I1 Li1 O3 (Pna2_1, orthorhombic), (010)-oriented surface, O termination above O, from the bulk band edges / HSE / valence band maximum below the vacuum level 8.40 eV
As1 Cu1 Ge1 S1 (R3m, rhombohedral), point defect F_S / r2SCAN with HSE06 band edges / (+/0) thermodynamic transition level above the valence band edge 0.37 eV / (+/0) thermodynamic transition level below the conduction band edge 0.02 eV